First-principles data

free-standing (100) slab of antipolar orthorhombic (Pbca) ZrO2 with 6 cation layers, orientation given for a 10.1 × 5.3 × 5.1 Å bulk cell, each surface with 1 NH in place of 1 O per 27 Å² | one-shot HSE06 on r2SCAN+rVV10 orbitals and geometries (remark: not checked against measurements; sensitive to the arrangement of H) | change in ionisation energy from the bare film (from the bulk band edge, mean of both faces): -0.83 eV